- Zr3O2 in R-3c: r²SCAN total magnetic moment per atom 0.00 μB/atom
- Ca3CePt4 in Pm, (001) surface: r²SCAN (remark: on the Ca side of (001), S next to Ca and Pt, H to Pt) adsorption energy ΔE_ads of H2S dissociated into neighboring fragments, calculated with r2SCAN -1.96 eV